Task: estimate the LDA result for Mg₂Ni₂Al (space group Immm, No. 71).
Answer: density of states N(E) averaged over approximately EF ± 0.2 eV 0.437 states/eV per atom

Task: estimate the HSE06 result for hcp Al (space group P63/mmc).
Answer: density of states N(E) averaged over approximately EF ± 0.2 eV 0.365 states/eV per atom and average band velocity magnitude at EF 16.93 10⁵ m/s

Task: estimate the BLYP result for ZrIrCo₄ (space group F4̄3m, No. 216) (uniaxial [001] strain of +1%).
Answer: density of states N(E) averaged over approximately EF ± 0.2 eV 1.265 states/eV per atom, electron spin polarization in an energy window around EF -64.93 % and largest single-site spin moment (m_max) 1.427 μ_B

Q: What does r²SCAN give for Ba2NiO2F2 (space group I4/mmm)?
A: The density of states N(E) averaged over approximately EF ± 0.2 eV is 0.272 states/eV per atom, the electron spin polarization in an energy window around EF is -67.40 % and the largest single-site spin moment (m_max) is 1.055 μ_B.

Q: What does WC give for Ir₂PtGa₃ (space group P4/mmm, No. 123)?
A: The density of states N(E) averaged over approximately EF ± 0.2 eV is 0.499 states/eV per atom.

Q: What does optB88-vdW give for WMoIr₂Co₄ (space group Amm2, No. 38)?
A: The density of states N(E) averaged over approximately EF ± 0.2 eV is 0.818 states/eV per atom, the electron spin polarization in an energy window around EF is 5.13 % and the largest single-site spin moment (m_max) is 0.467 μ_B.

Q: What does r²SCAN give for Fe₅Sn (space group P3̄m1, No. 164) (-4.5% (0001) biaxial strain, out-of-plane dimension fixed)?
A: The density of states N(E) averaged over approximately EF ± 0.2 eV is 0.543 states/eV per atom, the electron spin polarization in an energy window around EF is -35.23 %, the largest single-site spin moment (m_max) is 2.736 μ_B, the strain-induced change in total energy is 73.44 meV per atom and the mean biaxial stress (tension positive) is -21.55 GPa.

Q: What does LAK give for Ti2NbSb (space group Ama2) (-1.5% biaxial strain in the (001) plane)?
A: The density of states N(E) averaged over approximately EF ± 0.2 eV is 1.160 states/eV per atom.

Q: What does PBEsol give for Sr₄Al₅La (space group P4/mmm, No. 123) (lattice fixed to that of Sr₄Mg₅La) (remark: doubtful)?
A: The density of states N(E) averaged over approximately EF ± 0.2 eV is 0.680 states/eV per atom.

Q: What does WC give for InGaAl2Sb4 (space group P222) (+3.38% shear strain between [010] and [100])?
A: The density of states N(E) averaged over approximately EF ± 0.2 eV is 0.375 states/eV per atom.

Q: What does mBEEF give for LaAu₂ZnGe (space group P4/nmm, No. 129) (lattice fixed to that of LaAu₂ZnSn) (remark: doubtful)?
A: The density of states N(E) averaged over approximately EF ± 0.2 eV is 0.383 states/eV per atom.

Task: estimate the r²SCAN result for Pt₂CuAl₄ (space group C2/m, No. 12).
Answer: density of states N(E) averaged over approximately EF ± 0.2 eV 0.280 states/eV per atom, Hill shear modulus 52.17 GPa, modulus of elasticity (Hill average) 139.7 GPa, polycrystalline Poisson's ratio ν (Hill average) 0.339, polycrystalline longitudinal elastic wave velocity vl 4.809 km s⁻¹ and aggregate shear-wave velocity VS 2.376 km s⁻¹

Task: estimate the BEEF-vdW result for SnPbAs₂ (space group R3m, No. 160) (lattice fixed to that of SnSbAs₂).
Answer: density of states N(E) averaged over approximately EF ± 0.2 eV 0.530 states/eV per atom and average band velocity magnitude at EF 6.028 10⁵ m/s

Task: estimate the HSE12 result for MnPd8 (space group I4/mmm).
Answer: density of states N(E) averaged over approximately EF ± 0.2 eV 0.374 states/eV per atom, electron spin polarization in an energy window around EF -57.26 % and largest single-site spin moment (m_max) 4.479 μ_B

Task: estimate the LDA result for vanadium digermanide (space group P6₂22, No. 180) (+2% (0001) biaxial strain, out-of-plane dimension fixed) (remark: doubtful: the average over energy may be far from the value at the Fermi level itself, and can even change the other way).
Answer: density of states N(E) averaged over approximately EF ± 0.2 eV 0.615 states/eV per atom

Q: What does PBEsol give for CoFe5 (space group Amm2) (remark: doubtful)?
A: The density of states N(E) averaged over approximately EF ± 0.2 eV is 1.166 states/eV per atom, the electron spin polarization in an energy window around EF is 3.11 % and the largest single-site spin moment (m_max) is 0.833 μ_B.

Q: What does WC give for Ag3Zn (space group Pm-3m)?
A: The density of states N(E) averaged over approximately EF ± 0.2 eV is 0.267 states/eV per atom and the average band velocity magnitude at EF is 11.74 10⁵ m/s.

Q: What does r²SCAN give for K₂ZrTaS₆ (space group Fm3̄m, No. 225)?
A: The density of states N(E) averaged over approximately EF ± 0.2 eV is 0.364 states/eV per atom, the Hill shear modulus is 40.40 GPa, the modulus of elasticity (Hill average) is 103.2 GPa, the C11 is 171.1 GPa, the C12 is 30.42 GPa and the C44 is 27.39 GPa.

Q: What does r²SCAN give for Ta5W2 (space group C2/m) (-0.5% biaxial strain in the (001) plane)?
A: The density of states N(E) averaged over approximately EF ± 0.2 eV is 0.873 states/eV per atom, the strain-induced change in total energy is 1.038 meV per atom and the mean biaxial stress (tension positive) is -1.907 GPa.

Task: estimate the r²SCAN+rVV10 result for Ti₂ZrSe₅Te (space group P3m1, No. 156) (under biaxial strain of +1.5% in the (0001) plane) (remark: doubtful: the average over energy may be far from the value at the Fermi level itself, and can even change the other way).
Answer: density of states N(E) averaged over approximately EF ± 0.2 eV 0.214 states/eV per atom

Q: What does SOGGA give for NaCl-type yttrium monoselenide (uniaxial ε_[001] = +1.6%, ε⊥ = 0)?
A: The density of states N(E) averaged over approximately EF ± 0.2 eV is 0.491 states/eV per atom, the average band velocity magnitude at EF is 8.415 10⁵ m/s, the strain-induced change in total energy is 3.648 meV per atom and the σ_uniaxial (tensile > 0) is 3.214 GPa.

Q: What does r²SCAN-L give for CoMn (space group P3m1) (+2.4% biaxial strain in the (10-10) plane, other dimensions held) (remark: doubtful)?
A: The density of states N(E) averaged over approximately EF ± 0.2 eV is 1.159 states/eV per atom, the average band velocity magnitude at EF is 2.545 10⁵ m/s, the electron spin polarization in an energy window around EF is -19.18 % and the largest single-site spin moment (m_max) is 1.630 μ_B.

Task: estimate the LDA result for Al₅N₂P₂Sb (space group I4̄m2, No. 119) (remark: doubtful).
Answer: density of states N(E) averaged over approximately EF ± 0.2 eV 0.158 states/eV per atom

Task: estimate the WC result for Ag₄Au₅Zn (space group P2/m, No. 10) (uniaxial [100] strain of -0.5%).
Answer: density of states N(E) averaged over approximately EF ± 0.2 eV 0.273 states/eV per atom

Q: What does r²SCAN give for Al₃S₄ (space group C2/m, No. 12)?
A: The density of states N(E) averaged over approximately EF ± 0.2 eV is 0.158 states/eV per atom.

Task: estimate the vdW-DF2 result for IrCu3Al4 (space group Cmmm).
Answer: density of states N(E) averaged over approximately EF ± 0.2 eV 0.229 states/eV per atom

Task: estimate the HSE06 result for Sc₆MgZnO₂ (space group Fm3̄m, No. 225).
Answer: density of states N(E) averaged over approximately EF ± 0.2 eV 0.411 states/eV per atom

As measured, NpAs (Fm-3m) has an ordered moment of 2.5 μB (NaCl type, single crystal, for Np, field-induced ferromagnetic state at 50 kOe, neutron diffraction).
Q: What does PBEsol give for neptunium arsenide (space group Fm3̄m, No. 225)?
A: The density of states N(E) averaged over approximately EF ± 0.2 eV is 3.518 states/eV per atom, the average band velocity magnitude at EF is 0.842 10⁵ m/s, the electron spin polarization in an energy window around EF is 91.07 % and the largest single-site spin moment (m_max) is 3.581 μ_B.

Task: estimate the HSE06 result for Ag₂Ni (space group P3̄m1, No. 164) (lattice fixed to that of Pt₂Ni).
Answer: density of states N(E) averaged over approximately EF ± 0.2 eV 0.414 states/eV per atom and average band velocity magnitude at EF 7.014 10⁵ m/s

Q: What does HSE12s give for HfPdAg (space group I4mm)?
A: The density of states N(E) averaged over approximately EF ± 0.2 eV is 0.278 states/eV per atom and the average band velocity magnitude at EF is 6.872 10⁵ m/s.

Task: estimate the PBEsol result for CaZn₂Si₂ (space group I4/mmm, No. 139) (lattice fixed to that of CaAu₂Si₂).
Answer: density of states N(E) averaged over approximately EF ± 0.2 eV 0.178 states/eV per atom

Q: What does r²SCAN give for Mn₄FeIr₃ (space group I4/mmm, No. 139)?
A: The density of states N(E) averaged over approximately EF ± 0.2 eV is 0.479 states/eV per atom, the electron spin polarization in an energy window around EF is 93.98 %, the largest single-site spin moment (m_max) is 3.650 μ_B and the orbital magnetic moment of the most magnetic element is 0.059 μ_B.